Calculated properties

Task: estimate the r2SCAN+rVV10 result for HNMe2 adsorbed on diamond(100)-(2×1), with one H on each dimer atom (coverage 0.99 per nm², intact).
Answer: net charge of the adsorbed species by Bader partitioning -0.01 e and adsorbate-induced shift of the vacuum level 0.26 eV

Q: What does rev-vdW-DF2 give for SiCl3 on Si-terminated tetragonal MoSi2(112) in the presence of preadsorbed oxygen (12.1 × 10¹⁴ atoms/cm²) (lateral cell area: 1.24 nm²) (remark: the surface itself rearranges; the layer rearranges into a lower form than its reference; may include a further rebuilding of the surface)?
A: The net charge of the adsorbed species by Bader analysis is -0.21 e, the ΔΦ_ads is -0.03 eV and the wavenumber of the stiffest harmonic adsorbate mode is 569 1/cm.

Task: estimate the r2SCAN+rVV10 result for NH3 adsorbed on a free monolayer of WSe2 (coverage 0.66 per nm², intact).
Answer: net charge of the adsorbed species by Bader partitioning 0.02 e and adsorbate-induced shift of the vacuum level -0.41 eV

Q: What does rev-vdW-DF2 give for CH3C(O)NC adsorbed on Rh(111)?
A: The net charge of the adsorbed species by Bader analysis is -0.54 e, the ΔΦ upon adsorption (1 adsorbate per 1.01 nm²) is -0.50 eV and the wavenumber of the stiffest harmonic adsorbate mode is 3070 1/cm.

Q: What does rev-vdW-DF2 give for atomic Al adsorbed on Al-terminated θ-CuAl2(001) precovered with 15.7 Al per nm² (1.46 nm² cell) (remark: the surface itself rearranges)?
A: The net charge of the adsorbed species by Bader analysis is -0.03 e, the ΔΦ_ads is -0.03 eV and the wavenumber of the stiffest harmonic adsorbate mode is 248 1/cm.

Q: What does r2SCAN+rVV10 give for Sn(OtBu)4 adsorbed on α-cristobalite SiO2(101) with 4.9 single silanols per nm² (coverage 0.61 × 10¹⁴ cm⁻², molecular state)?
A: The net charge of the adsorbed species by Bader partitioning is 0.08 e and the adsorbate-induced shift of the vacuum level is -0.89 eV.

Q: What does r2SCAN+rVV10 give for Cr(acac)3 adsorbed on bare Cu(111) (coverage 0.67 per nm², intact) (remark: partly dissociated, with a bond stretched by over 18%)?
A: The net charge of the adsorbed species by Bader partitioning is -0.42 e, the change in work function on adsorption (ΔΦ) is -1.72 eV and the unsigned net spin moment of the adsorbate by Hirshfeld population analysis is 3.13 μ_B.

Task: estimate the r2SCAN+rVV10 result for HCOOH on the clean rutile TiO2(110) surface (coverage 0.87 × 10¹⁴ cm⁻², molecular state) (remark: at best metastable, as a reacted form is lower in r2SCAN+rVV10).
Answer: net charge of the adsorbed species by Bader partitioning 0.03 e and adsorbate-induced shift of the vacuum level -0.51 eV

Task: estimate the r2SCAN+rVV10 result for TaCl5 adsorbed on the bare (110) facet of Mo (coverage 0.89 × 10¹⁴ cm⁻², molecular state) (remark: at best metastable, as a reacted form is lower in r2SCAN+rVV10).
Answer: net charge of the adsorbed species by Bader partitioning -1.33 e and change in work function on adsorption (ΔΦ) 0.67 eV

Task: estimate the r2SCAN+rVV10 result for HNMe2 adsorbed on 4H-SiC(0001), with one OH on each top Si atom (coverage 1.02 × 10¹⁴ cm⁻², molecular state) (remark: an idealized termination).
Answer: net charge of the adsorbed species by Bader partitioning 0.11 e and adsorbate-induced shift of the vacuum level -0.61 eV

Task: estimate the r2SCAN+rVV10 result for CH2 adsorbed on bare Si(100), with buckled dimers (p(2×2)) (coverage 0.85 per nm², intact).
Answer: net charge of the adsorbed species by Bader partitioning -1.35 e, adsorbate-induced shift of the vacuum level -0.28 eV and unsigned net spin moment of the adsorbate by Hirshfeld population analysis 0.00 μ_B

Task: estimate the rev-vdW-DF2 result for Ir(cod) adsorbed on Ir(211) (cod: 1,5-cyclooctadiene).
Answer: net charge of the adsorbed species by Bader analysis 0.23 e, ΔΦ upon adsorption (1 adsorbate per 1.09 nm²) -1.06 eV and wavenumber of the stiffest harmonic adsorbate mode 2989 1/cm

Task: estimate the r2SCAN+rVV10 result for BCl3 adsorbed on bare monoclinic HfO2(001) (coverage 0.95 per nm², intact) (remark: the surface is metastable, as it has a lower form; at best metastable, as a reacted form is lower in r2SCAN+rVV10; a bond of the surface opens).
Answer: net charge of the adsorbed species by Bader partitioning 0.08 e and adsorbate-induced shift of the vacuum level 0.34 eV

Q: What does r2SCAN+rVV10 give for MoO2Cl2/hydroxylated β-Ga2O3(010) with terminal and bridging OH coverages of 5.8 and 5.8 nm⁻² respectively (coverage 0.73 × 10¹⁴ cm⁻², molecular state)?
A: The net charge of the adsorbed species by Bader partitioning is -0.09 e and the adsorbate-induced shift of the vacuum level is 1.15 eV.

Task: estimate the rev-vdW-DF2 result for RuO(tmm) adsorbed on Ru(10-15) (tmm: trimethylenemethane).
Answer: net charge of the adsorbed species by Bader analysis -0.97 e, ΔΦ upon adsorption (1 adsorbate per 1.35 nm²) -0.27 eV and wavenumber of the stiffest harmonic adsorbate mode 3048 1/cm

Task: estimate the rev-vdW-DF2 result for CCC adsorbed on Al/Ni-terminated NiAl(110).
Answer: net charge of the adsorbed species by Bader analysis -2.19 e, ΔΦ upon adsorption (1 adsorbate per 0.94 nm²) 0.05 eV and wavenumber of the stiffest harmonic adsorbate mode 1640 1/cm

Q: What does rev-vdW-DF2 give for cyclo[CCHCHCHCH]* on Al/Sc-terminated Al3Sc(111)?
A: The net charge of the adsorbed species by Bader analysis is -1.41 e, the ΔΦ upon adsorption (1 adsorbate per 1.16 nm²) is -0.24 eV and the wavenumber of the stiffest harmonic adsorbate mode is 3132 1/cm.

Q: What does rev-vdW-DF2 give for SiC adsorbed on Si-terminated C54-TiSi2(111)?
A: The net charge of the adsorbed species by Bader analysis is -1.90 e, the ΔΦ upon adsorption (1 adsorbate per 1.36 nm²) is 0.01 eV and the wavenumber of the stiffest harmonic adsorbate mode is 689 1/cm.

Task: estimate the rev-vdW-DF2 result for CH3CC* on Ni/Si-terminated NiSi(111).
Answer: net charge of the adsorbed species by Bader analysis -2.00 e, ΔΦ upon adsorption (1 adsorbate per 1.16 nm²) -0.25 eV and wavenumber of the stiffest harmonic adsorbate mode 2994 1/cm

Task: estimate the r2SCAN+rVV10 result for adsorbed Cl2 on a bare monoclinic ZrO2 (-111) surface (coverage 0.75 × 10¹⁴ cm⁻², molecular state) (remark: at best metastable, as a reacted form is lower in r2SCAN+rVV10).
Answer: net charge of the adsorbed species by Bader partitioning -0.13 e and adsorbate-induced shift of the vacuum level 0.01 eV

Q: What does rev-vdW-DF2 give for Mo(NH3)(PF3) adsorbed on Mo/N-terminated β-Mo2N(001) (remark: some starts fell apart, so it may be short-lived)?
A: The net charge of the adsorbed species by Bader analysis is 0.05 e, the ΔΦ upon adsorption (1 adsorbate per 1.08 nm²) is -0.32 eV and the wavenumber of the stiffest harmonic adsorbate mode is 3441 1/cm.

Task: estimate the rev-vdW-DF2 result for adsorbed OSiO on Al-terminated Al3Ta(110).
Answer: net charge of the adsorbed species by Bader analysis -1.86 e, ΔΦ upon adsorption (1 adsorbate per 1.4 nm²) 0.41 eV and wavenumber of the stiffest harmonic adsorbate mode 933 1/cm

Task: estimate the rev-vdW-DF2 result for SiCl3(ads) on W(110) (remark: some starts fell apart, so it may be short-lived).
Answer: net charge of the adsorbed species by Bader analysis -0.58 e, ΔΦ upon adsorption (1 adsorbate per 1.14 nm²) 0.06 eV and wavenumber of the stiffest harmonic adsorbate mode 512 1/cm

Task: estimate the rev-vdW-DF2 result for Nb(N(CH3)2)3 adsorbed on Si-terminated NbSi2(10-12).
Answer: net charge of the adsorbed species by Bader analysis -0.44 e, ΔΦ upon adsorption (1 adsorbate per 2.05 nm²) -0.93 eV and wavenumber of the stiffest harmonic adsorbate mode 3019 1/cm